DFT results

DFT (r2SCAN) gives CaP4O11 in P21/c, #14 a formation enthalpy of -2.48 eV per atom.
DFT (r2SCAN) gives NbNiCuAl in F-43m, #216 a formation enthalpy of -0.30 eV per atom.
DFT (r2SCAN) predicts that EuHfS3 in Pnma, #62 has a formation enthalpy of -2.09 eV per atom.
DFT (r2SCAN) gives HfZrFeGe2 in C2/m, #12 a formation enthalpy of -0.64 eV per atom.
DFT (r2SCAN) predicts that Hf2ZrNi4Bi4 in I-42m, #121 has a formation enthalpy of -0.39 eV per atom.
DFT (r2SCAN) predicts that BaNiIO6 in P312, #149 has a formation enthalpy of -1.30 eV per atom.
r2SCAN+rVV10 predicts that Rb3LiPa3S8 in R-3m, #166 has a formation enthalpy of -1.74 eV per atom.
r2SCAN+U predicts that GaVO3 in P63/mmc, #194 has a formation enthalpy of -2.29 eV per atom.
r2SCAN+rVV10 gives TlSnAsF6 in P3, #143 a formation enthalpy of -2.25 eV per atom.
r2SCAN+U predicts that RbInUBr6 in P-31c has a formation enthalpy of -1.53 eV per atom.
r2SCAN+U gives BeFe2PaO6 in P1, #1 a formation enthalpy of -2.55 eV per atom.
DFT (r2SCAN) gives ZrTi3Cu2 in P4mm, #99 a formation enthalpy of -0.10 eV per atom.